Within DFT-PBEsol, AlSiSb (P-3m1) is found to have a density of states N(E) averaged over approximately EF ± 0.2 eV of 0.053 states/eV per atom.
Co2Ga2Ge (P-3m1) (-1% biaxial strain in the (0001) plane) was studied in N12, where its density of states N(E) averaged over approximately EF ± 0.2 eV equals 0.612 states/eV per atom, its total energy per atom referenced to zero strain equals 2.699 meV atom⁻¹ and its avg. in-plane stress (+ = tension) equals -3.102 GPa.